Simulation summary

formula  space group  system  experiment  functional  calculated minimum vertical band gap [eV]
hexagonal TiSiC<sub>2</sub>  No. 186  -  -  HSEsol  1.637
CdSeMoO<sub>6</sub>  -  2D form, -3% biaxial strain in its plane  -  HSE06@PBE  5.029
KO4Cl  F-43m  at 4.5 GPa  KO4Cl (Pnma) at ambient pressure: band gap 6.0 eV (approximate value)  DFT (PBEsol)  5.590
orthorhombic MgHf<sub>2</sub>O<sub>5</sub>  No. 63  -1.6% uniaxial strain along [010]  -  PBE0@PBE  7.429
tetragonal barium aluminum tantalate (Ba<sub>2</sub>AlTaO<sub>6</sub>)  No. 123  -  -  DFT-LDA  1.250
rhombohedral ordered Hg<sub>0.5</sub>Zn<sub>0.5</sub>Se<sub>0.5</sub>Te<sub>0.5</sub>  No. 160  -  -  hybrid DFT (HSE06)  0.641
rhombohedral zinc dichloride (ZnCl<sub>2</sub>)  No. 166  at 1.5 GPa  -  GW (G0W0 from PBEsol)  6.371
trigonal PbMgSeTe  No. 156  at 3 GPa  -  GW (G0W0 from PBE)  1.571
KRbFBr  Pmmm  at 1 GPa  -  HSE06@PBE  5.894
tetragonal Ge<sub>2</sub>SiN<sub>4</sub>  No. 122  -2.25% biaxial strain in the (100) plane, other dimensions held  -  HSE06@PBE  4.678
Ga3AlPAs3  Cm  -  -  PBE0@PBE  2.400
trigonal HfSnS<sub>4</sub>  No. 156  +1% biaxial strain in the (0001) plane  -  PBE0  3.324